lithium silver ruthenium oxide (LiAg3Ru2O6) [C2/m, No. 12] by BEEF-vdW -> net moment 0.33 μB/atom
CdGa2GeO6 [C2/c], (001) surface, 10.5 Å film by HSE06 -> calculated band gap 3.21 eV
Ti-Ir-Co compound TiIrCo2 [P4/mmm, No. 123] by r2SCAN (remark: doubtful: a missing or small moment may come from starting with too little spin, or none) -> density of states within about 0.4 eV of the Fermi level 0.993 states/eV per atom
YbTl3, (111) film, about 8 Å thick, with Pt for the outermost Tl by HSE06 (remark: 4f levels left out) -> calculated band gap 0.00 eV